Computed values

In7Ge5 (Pmm2, orthorhombic) by GGA-PBEsol → volume 22.6 Å³/atom
BaMoF6 (R-3, rhombohedral) by LDA → magnetic moment 0.25 μB/atom